Task: estimate the rMS-RPBEl result for indium-site cadmium (Cd$_\text{In}$) (next to 4 As) in In$_3$Ga$_4$P$_3$As$_4$ (space group R3m) (substituted fraction x = 1/9) (remark: doubtful: it includes the strain energy of another functional's geometry).
Answer: substitution energy 0.62 eV